Compound & Space group & Case & Theory & Result \\
\hline
GaP & - & Mn-on-Ga substitution & r²SCAN & manganese Bader net charge at a total defect charge of 0 1.00 e; manganese Bader net charge at a total defect charge of -1 0.99 e \\
monoclinic YAl3N4 & No. 8 & Mn-on-Al substitution, ordered alloy, Wyckoff position 2a, coordinated by 4 N at an average distance of 1.95 Å & r²SCAN & manganese Bader net charge at a total defect charge of +3 1.66 e; manganese Bader net charge at a total defect charge of +1 1.56 e; manganese Bader net charge at a total defect charge of 0 1.45 e; manganese Bader net charge at a total defect charge of -1 1.25 e \\